LDA gives the (110) orthorhombic AlY₃N surface (Cmcm, No. 63) (10.2 Å film) a work function of 2.90 eV.
PBEsol gives the (100) surface of TaIrNiZn (I-4m2) (7.8 Å film) a work function of 4.77 eV.